We ran HSE06 on r²SCAN geometries on cubic BN (F-43m) doped with Si on 1.56% of the N sites (1.3×10²¹ cm⁻³) (regular array of uncharged dopant atoms, r2SCAN-optimized cell of the undoped host, site point group 3m, spin-orbit effects omitted) (remark: not checked against measurements; another form is close in energy, and other methods may prefer it) and found that its calculated mean energy of the second-lowest minority-spin Si p level in the gap (above the valence band edge) is 3.42 eV, its calculated bottom of the second-lowest minority-spin Si p level in the gap (above the valence band edge) is 3.15 eV, its calculated top of the second-lowest minority-spin Si p level in the gap (above the valence band edge) is 3.64 eV, its filling of the second-lowest minority-spin Si p level in the gap is 0.0 % and its share on Si of the second-lowest minority-spin Si p level in the gap is 28 %.